Calculated properties

| compound | case | method | remark | result |
|---|---|---|---|---|
| SrTiO3(100)/SnO(001) stack | - | r2SCAN+rVV10 with HSE06 band edges | - | valence offset (film less substrate) -1.83 eV; conduction offset (film less substrate) 1.27 eV |
| largely disordered Be3Sc on a-Al2O3, with 2 interfacial O atoms per nm² | - | r2SCAN with HSE06 band edges | a learned potential made the glass; doubtful | hole barrier 4.957 eV |
| NbSi2(0001) covered by Fe(110) | - | r2SCAN+rVV10 | - | work of separation 4.77 J/m²; shortest distance across 2.38 Å; contact potential 0.81 eV |
| 3C-SiC(001) with a FePt3 overlayer | - | r2SCAN with HSE06 band edges | this method failed its lab check | electron barrier 0.75 eV; hole barrier 1.47 eV |
| Au(100) covered by BaZrO3(100) | - | r2SCAN+rVV10 | an idealized interface; this method failed its lab check | inverse interface capacitance with frozen ions -0.7 m²/F; added equivalent oxide thickness with frozen ions -0.2 Å |
| Ge in place of Ga or In at the interface of TiN(001) on In0.5Ga0.5As(001) | 0.72×10¹⁴ per cm² | r²SCAN | the Fermi level reaches a band edge; an idealized interface; this method failed its lab check on Si and Ge | shift of the electron barrier (doped less clean) -0.18 eV |
| hexagonal CdS(0001)A covered by Pt(111) | - | r2SCAN+rVV10 | this method failed a lab check: work of separation | work of separation 2.01 J/m² |
| Al0.625In0.375P/Ga0.5625In0.4375P heterojunction, strained to GaAs (110) | - | HSE06 + spin-orbit coupling | - | electron barrier from the first layer into the second 0.065 eV; hole barrier from the first layer into the second -0.316 eV; theoretical first layer's gap 2.192 eV; theoretical second layer's gap 1.942 eV |
| AlAs(001) with a La overlayer | - | r²SCAN | - | interface energy -2.38 J/m² |
| Sr2Ge(100) covered by AlN(10-10) | - | r2SCAN+rVV10 | - | work of separation 1.40 J/m²; shortest distance across 2.55 Å; interface dipole 1.21 eV |
| Ta3Mo on a-Al2O3 | - | r²SCAN | a learned potential made the glass | work function of the parted electrode 3.914 eV; unrelaxed work of separation 2.739 J/m² |
| La(001) deposited on CaF2(111) | - | r2SCAN+rVV10 | this method failed a lab check: a work of adhesion's change between two substrates | work of separation 0.53 J/m²; work of adhesion (at most twice the metal's surface energy) 0.53 J/m²; contact angle 112 degrees |
| SiGe(001) with a Ru2Si overlayer | - | r2SCAN with HSE06 band edges | - | electron barrier 0.58 eV; hole barrier 0.45 eV |
| amorphous Hf0.9Er0.1O1.95 on GaN | - | r2SCAN with hybrid band edges | a learned potential made the glass; 4f levels left out | hole barrier 1.105 eV |
| bilayer ScOBr | - | r2SCAN+rVV10 | - | work of separation 0.216 J/m²; shear stiffness 14.8 GPa/nm; gap between the layers' outermost nuclei 2.874 Å |
| Ca2Ta2O7(100) covered by CdO(100) | - | r2SCAN+rVV10 | - | shortest distance across 2.02 Å; interface dipole -1.04 eV |